Simulation summary

Within r2SCAN+rVV10, 3R-Lu2CCl2 is found to have a F_vib(50 K) of 41 meV/atom, a F_vib(100 K) of 38 meV/atom, a F_vib(200 K) of 22 meV/atom, a F_vib(298 K) of -3 meV/atom, a F_vib(600 K) of -123 meV/atom and a F_vib(1000 K) of -339 meV/atom.